According to ωB97M-V without VV10//ωB97X-D3(BJ), gaseous AlMe(NMe2)2 (name: bis(dimethylamido)(methyl)aluminium) (remark: not checked against measurements) has a mean static electronic polarizability ⟨α⟩ of 16.1 Å^3. According to ωB97M-V without VV10//ωB97X-D3(BJ), gaseous BCl2(OMe) (name: dichloro(methoxy)borane) (remark: not checked against measurements) has a mean static electronic polarizability ⟨α⟩ of 8.73 Å^3. At the ωB97M-V without VV10//ωB97X-D3(BJ) level, gaseous Mo(CO)5 (name: pentacarbonylmolybdenum) (remark: not checked against measurements) shows a mean static electronic polarizability ⟨α⟩ of 18.7 Å^3. At the ωB97M-V without VV10//ωB97X-D3(BJ) level, gaseous RuMeF3 (name: trifluoro(methyl)ruthenium) (remark: not checked against measurements; a ground state's spin is unsure) shows a mean static electronic polarizability ⟨α⟩ of 7.79 Å^3. At the ωB97M-V without VV10//ωB97X-D3(BJ) level, gaseous Ir(OH)3 (name: trihydroxoiridium) (remark: not checked against measurements) shows a mean static electronic polarizability ⟨α⟩ of 7.93 Å^3. According to ωB97M-V without VV10//ωB97X-D3(BJ), gaseous InMe (name: methylindium) (remark: not checked against measurements) has a mean static electronic polarizability ⟨α⟩ of 9.90 Å^3. According to ωB97M-V without VV10//ωB97X-D3(BJ), gaseous MgH(OH) (name: hydrido(hydroxo)magnesium) (remark: not checked against measurements) has a mean static electronic polarizability ⟨α⟩ of 4.80 Å^3. According to ωB97M-V without VV10//ωB97X-D3(BJ), gaseous NiBr2 (name: nickel dibromide) (remark: not checked against measurements) has a mean static electronic polarizability ⟨α⟩ of 10.9 Å^3. According to ωB97M-V without VV10//ωB97X-D3(BJ), gaseous InCl2(NMe2) (name: dichloro(dimethylamido)indium) (remark: not checked against measurements) has a mean static electronic polarizability ⟨α⟩ of 14.6 Å^3. At the ωB97M-V without VV10//ωB97X-D3(BJ) level, gaseous IrH(CO)3 (name: tricarbonylhydridoiridium) (remark: not checked against measurements) shows a mean static electronic polarizability ⟨α⟩ of 12.8 Å^3. According to ωB97M-V without VV10//ωB97X-D3(BJ), gaseous SiCl2(OH2) (name: aquadichlorosilicon) (remark: not checked against measurements) has a mean static electronic polarizability ⟨α⟩ of 10.2 Å^3. At the ωB97M-V without VV10//ωB97X-D3(BJ) level, gaseous SiF3(NH3) (name: amminetrifluorosilicon) (remark: not checked against measurements) shows a mean static electronic polarizability ⟨α⟩ of 6.56 Å^3. According to ωB97M-V without VV10//ωB97X-D3(BJ), gaseous PtCl (name: platinum monochloride) (remark: not checked against measurements) has a mean static electronic polarizability ⟨α⟩ of 7.82 Å^3. At the ωB97M-V without VV10//ωB97X-D3(BJ) level, gaseous MnH2 (name: manganese dihydride) (remark: not checked against measurements) shows a mean static electronic polarizability ⟨α⟩ of 5.54 Å^3. At the ωB97M-V without VV10//ωB97X-D3(BJ) level, gaseous MoBr3 (name: molybdenum tribromide) (remark: not checked against measurements) shows a mean static electronic polarizability ⟨α⟩ of 16.1 Å^3. According to ωB97M-V without VV10//ωB97X-D3(BJ), gaseous TiF3(NH2) (name: amidotrifluorotitanium) (remark: not checked against measurements) has a mean static electronic polarizability ⟨α⟩ of 6.47 Å^3. According to ωB97M-V without VV10//ωB97X-D3(BJ), gaseous TeS (name: tellurium monosulfide) (remark: not checked against measurements) has a mean static electronic polarizability ⟨α⟩ of 9.21 Å^3. According to ωB97M-V without VV10//ωB97X-D3(BJ), gaseous BH2(CF3) (name: (trifluoromethyl)borane) (remark: not checked against measurements) has a mean static electronic polarizability ⟨α⟩ of 4.60 Å^3. According to ωB97M-V without VV10//ωB97X-D3(BJ), gaseous Al(OAc) (name: (acetato)aluminium) (remark: not checked against measurements) has a mean static electronic polarizability ⟨α⟩ of 10.3 Å^3. According to ωB97M-V without VV10//ωB97X-D3(BJ), gaseous Ru(C4H6)(CO)3 (name: (butadiene)tricarbonylruthenium) (remark: not checked against measurements) has a mean static electronic polarizability ⟨α⟩ of 18.6 Å^3. At the ωB97M-V without VV10//ωB97X-D3(BJ) level, gaseous CBr2I2 (name: dibromodiiodomethane) (remark: not checked against measurements) shows a mean static electronic polarizability ⟨α⟩ of 18.2 Å^3. At the ωB97M-V without VV10//ωB97X-D3(BJ) level, gaseous BCl(AsH3) (name: (arsine)chloroboron) (remark: not checked against measurements) shows a mean static electronic polarizability ⟨α⟩ of 10.9 Å^3. At the ωB97M-V without VV10//ωB97X-D3(BJ) level, gaseous ZnMe(CH2Ph) (name: (benzyl)(methyl)zinc) (remark: not checked against measurements) shows a mean static electronic polarizability ⟨α⟩ of 18.3 Å^3. According to ωB97M-V without VV10//ωB97X-D3(BJ), gaseous OsF3 (name: osmium trifluoride) (remark: not checked against measurements) has a mean static electronic polarizability ⟨α⟩ of 5.76 Å^3. At the ωB97M-V without VV10//ωB97X-D3(BJ) level, gaseous GaMe2(NMe3) (name: dimethyl(trimethylamine)gallium) (remark: not checked against measurements) shows a mean static electronic polarizability ⟨α⟩ of 17.5 Å^3. At the ωB97M-V without VV10//ωB97X-D3(BJ) level, gaseous Te(NMe2)2 (name: bis(dimethylamido)tellurium) (remark: not checked against measurements) shows a mean static electronic polarizability ⟨α⟩ of 16.2 Å^3. According to ωB97M-V without VV10//ωB97X-D3(BJ), gaseous GeCl2(thf) (name: dichloro(tetrahydrofuran)germanium) (remark: not checked against measurements) has a mean static electronic polarizability ⟨α⟩ of 16.7 Å^3. At the ωB97M-V without VV10//ωB97X-D3(BJ) level, gaseous NbS (name: niobium monosulfide) (remark: not checked against measurements) shows a mean static electronic polarizability ⟨α⟩ of 15.6 Å^3. According to ωB97M-V without VV10//ωB97X-D3(BJ), gaseous BH(OH)2 (name: dihydroxyborane) (remark: not checked against measurements) has a mean static electronic polarizability ⟨α⟩ of 3.72 Å^3. At the ωB97M-V without VV10//ωB97X-D3(BJ) level, gaseous GaCl2(NMe3) (name: dichloro(trimethylamine)gallium) (remark: not checked against measurements) shows a mean static electronic polarizability ⟨α⟩ of 16.2 Å^3. At the ωB97M-V without VV10//ωB97X-D3(BJ) level, gaseous GaMe3(PMe3) (name: trimethyl(trimethylphosphine)gallium) (remark: not checked against measurements) shows a mean static electronic polarizability ⟨α⟩ of 20.1 Å^3. According to ωB97M-V without VV10//ωB97X-D3(BJ), gaseous InCl2(OtBu) (name: (tert-butoxo)dichloroindium) (remark: not checked against measurements) has a mean static electronic polarizability ⟨α⟩ of 17.4 Å^3.